Computed values

Q: What does HSE06 on r2SCAN+rVV10 geometries give for lanthanum-doped wurtzite Al0.75Sc0.25N (8.33% of cation sites) ((0001) film at +3% biaxial strain, one quasi-random Al32Sc12La4N48 cell) (remark: this method missed its lab check)?
A: The calculated band gap (counting any defect levels) is 3.58 eV.

Task: estimate the HSE06 on r2SCAN+rVV10 geometries result for AlN with 4.17% cation-site B doping in the layered-hexagonal (h-BN-type) phase, layers held planar (clamped to the wurtzite phase's (0001) plane at -2% biaxial strain, one quasi-random Al46B2N48 cell) (remark: this method missed its lab check).
Answer: calculated band gap (counting any defect levels) 5.05 eV

Task: estimate the PBEsol ΔSCF on r2SCAN+rVV10 geometries result for an N atom (bonded to 2 C and Hf, and to Ti of the surface; one of 2 alike) of intact adsorbed HfCp(NMe2)3 on bare C54-phase TiSi2(001) (coverage 0.64 per nm²) (remark: not checked against measurements; the thin slab distorts; the surface is metastable, as it has a lower form; partly dissociated, with a bond stretched by over 18%).
Answer: core-level N 1s binding-energy shift (relative to N bonded to 2 C and Hf in gaseous HfCp(NMe2)3, after adding the adsorbate-free surface's work function) -0.72 eV

Task: estimate the HISS result for V_O in amorphous Ga-Zn-O (Ga:Zn = 1:5 at. ratio) (150-atom sample no. 3) (remark: a learned potential made the glass; not checked against measurements).
Answer: long-range migration barrier from the deepest site (charge +2) 1.67 eV

Task: estimate the optB88-vdW//rev-vdW-DF2 result for cleavage of fluorine from surface-bound Al(C2H5)F2, with Al(C2H5)F and F both staying adsorbed, on RuAl(100) terminated by aluminum (remark: the same calculation in rev-vdW-DF2 missed its lab check).
Answer: activation barrier from the adsorbed reactant 1.03 eV and energy of the transition state relative to the gas-phase reactant -1.55 eV

Q: What does rev-vdW-DF2 give for the band of the symmetric B-H stretch of BH2 bonded to Ge and Si (one mode per cell) at the reacting site after the step B2H6(g) → BH3* + BH3(g) (at the two atoms of one dimer (bare Si and bare Ge)) on otherwise H-covered Si(001)-2×1 (2.4 nm² cell) (remark: the product may have lower forms)?
A: The harmonic wavenumber is 2473 cm-1.

Q: What does r2SCAN+rVV10//rev-vdW-DF2 give for the dissociation step CN(a) → C(a) + N(a) on Ir(111) with a pre-existing adlayer of 3.9 C atoms per nm² (1.03 nm² cell) (remark: the same calculation in rev-vdW-DF2 missed its lab check on clean surfaces' barriers; the barrier may be too high, as the path starts above the reactants' lowest state; the layer rearranges into a higher form than its reference, and a lower one may exist; the search may have missed a lower arrangement of the layer)?
A: The activation barrier from the adsorbed reactant is 2.25 eV, the reverse activation barrier from the separately adsorbed products is 1.79 eV and the energy of the transition state less that on the clean surface, both relative to the gas is 1.11 eV.

Q: What does RPBE//rev-vdW-DF2 give for the reaction NH3* → NH2* + H* on Ru(0001) precovered with 1.3 (Cp) per nm² (1.59 nm² cell) (remark: not checked against measurements)?
A: The reaction energy (each species adsorbed separately) is -0.10 eV.

Task: estimate the rev-vdW-DF2 result for the reaction Mo(Cp)* → Mo* + (Cp)* on Si-terminated hexagonal MoSi2(10-11) (remark: this method missed its lab check; only an estimate, as no saddle converged).
Answer: activation barrier from the adsorbed reactant 2.53 eV

Q: What does LAK + Boltzmann transport with a constant mean free path give for SrNi4Sn2 [I4/mcm, #140] (r2SCAN structure) (remark: the same calculation in r2SCAN missed its lab check)?
A: The ordinary weak-field Hall coefficient at 295 K (negative if electron-like) (field along a) is -0.572 ×10⁻¹⁰ m³/C, the ordinary weak-field Hall coefficient at 295 K (negative if electron-like) (field along c) is -2.06 ×10⁻¹⁰ m³/C and the ordinary weak-field Hall coefficient at 295 K (negative if electron-like) (averaged over directions) is -1.07 ×10⁻¹⁰ m³/C.

Q: What does HSE06 hybrid DFT give for the (N_C–B_C) defect complex in 4H-SiC (4H polytype, charge +1, spin 1/2, on the hexagonal site of C and the quasi-cubic site of C, about C1 symmetry, nucleus: B with 4 Si at 1.92 to 2.00 Å, part of the defect and with the most spin)?
A: The quadrupole coupling eQVzz/h of ¹¹B is 1.98 MHz, the field-gradient asymmetry η is 0.22, the net spin on the atom (in its Voronoi cell) is 0.324 electrons, the net s spin on the atom (in its PAW sphere) is 0.009 electrons and the net p spin on the atom (in its PAW sphere) is 0.187 electrons.

Q: What does ωB97X-D3(BJ) give for gaseous CrS⁺ (quartet, cation of: chromium monosulfide)?
A: The Cr-S distance is 2.106 Å.